Calculated properties

Within r²SCAN, corundum-type Co2O3 is found to have a high-frequency dielectric constant ε∞ of 12.29, a frequency of the lowest-lying optic mode at the zone centre of 283 cm-1, a highest zone-centre vibrational frequency including the LO shift of 701 cm-1 and a mean polar phonon frequency of 570 cm-1. Within r²SCAN, GaNaK2P2 (#72) is found to have a high-frequency dielectric constant ε∞ of 5.77, a frequency of the lowest-lying optic mode at the zone centre of 84 cm-1 and a highest zone-centre vibrational frequency including the LO shift of 318 cm-1. Within r²SCAN, MgZrF6 (Fm-3m) is found to have a high-frequency dielectric constant ε∞ of 1.95, a frequency of the lowest-lying optic mode at the zone centre of -15 cm-1 and a highest zone-centre vibrational frequency including the LO shift of 664 cm-1. alpha-MgH2 was studied in HSE, where its high-frequency dielectric constant ε∞ equals 3.67, its frequency of the lowest-lying optic mode at the zone centre equals 191 cm-1 and its highest zone-centre vibrational frequency including the LO shift equals 1516 cm-1.